Calculated properties

pristine monoclinic HfO₂(-111), surface Hf atom (bonded to 6 O, and to N of the adsorbate; 1.1 Å below the adsorbate-free surface's top heavy atom) beside intact adsorbed HNMe2, surface coverage 0.76 nm⁻²
functional: PBEsol ΔSCF on r²SCAN+rVV10 geometries
remark: its lab check passed, but had no case like this; less sure for a transition metal in a compound
core-level Hf 4f7/2 binding-energy shift (relative to the substrate's own line): 0.16 eV

bare (111) surface of cubic bixbyite In₂O₃, Hf atom (bonded to 4 N, and to O of the surface) of intact adsorbed Hf(NEtMe)4, surface coverage 0.56 nm⁻²
functional: r²SCAN ΔSCF on r²SCAN+rVV10 geometries
remark: not checked against measurements; less sure for a transition metal in a compound
core-level Hf 4f7/2 binding-energy shift (relative to Hf bonded to 4 N in gaseous Hf(NEtMe)4): 0.76 eV
initial-state part of the Hf 4f7/2 shift (relative to Hf bonded to 4 N in gaseous Hf(NEtMe)4): 1.74 eV
final-state (screening) part of the Hf 4f7/2 shift (relative to Hf bonded to 4 N in gaseous Hf(NEtMe)4): -0.98 eV